r2SCAN+rVV10 gives Nb adatom on free-standing 1H-MoSe2 monolayer with a Mo monovacancy (relaxed adsorption geometry) (remark: this method missed its lab check) a distance from the sheet's mid-plane of 0.00 Å.

r2SCAN+rVV10 gives lone tantalum atom on a free-standing one-layer 1H-WSe2 membrane with a small pore of two neighbouring missing Se columns (relaxed adsorption geometry) (remark: this method missed its lab check) a distance from the sheet's mid-plane of 1.62 Å.